Calculated properties

* SrRhO₆I (#149), neutral native Rh interstitial (Rhᵢ), 27-atom supercell, referenced to the pure elements: HSE06 (remark: doubtful: it includes the strain energy of another functional's geometry) E_form 4.0 eV
* fluorite CaF₂, (311) surface plane, 9.8 Å slab: r2SCAN+D4 ionisation energy 7.8 eV [experiment: CaF2 (Fm-3m): ionisation energy 11.96 eV (printed as work function, counted from valence band top)]
* L12 TiPt₃ (#221), Fe substitutional on Ti (FeTi), 1/8 substitution: HSE06 (remark: doubtful) ΔE_sub 1.7 eV
* Cr2TiHf2N5 (Imm2): r²SCAN net spin moment 0.5 μB/atom
* Ni₄AuAl₃ (#123), Zn substitutional on Al (ZnAl) (site 1 of 3), 1/12 substitution: SG4 mean density of states in a window of roughly ±0.4 eV centred on E_F 0.472 states/eV per atom
* HfTa₃C₄ (#139), vanadium substitutional on Ta (site 1 of 2), 1/12 substitution: PBEsol mean density of states in a window of roughly ±0.4 eV centred on E_F 0.307 states/eV per atom
* Pt₃Ni (#166), (112̄0) surface plane, 8.2 Å slab: PBEsol mean density of states in a window of roughly ±0.2 eV centred on E_F 1.885 states/eV per atom, DOS spin polarization near E_F -27.93 %, maximum local spin moment 0.895 μB
* TiNb₂WAl₁₂ (#35), neutral W-on-Nb antisite (WNb) (site 2 of 2), 48-atom supercell, referenced to the pure elements: SevenNet-0 (machine-learned potential) E_form 0.8 eV
* Ba2CuZn (Amm2), (110) surface, 9.8 Å film: MACE-MPA-0 (machine-learned potential) γ_surf 0.3 J/m2
* Hf3Zr2C2N3 (I4mm), (110) surface, 6.8 Å film: r²SCAN electron work function 2.6 eV
* K₃BAs₂ (#15), (110) surface plane, 6.3 Å slab: HISS computed electronic band gap 1.9 eV
* Au₆Cu₅ (#71), (001) surface plane, 17.8 Å slab: r²SCAN mean density of states in a window of roughly ±0.2 eV centred on E_F 0.279 states/eV per atom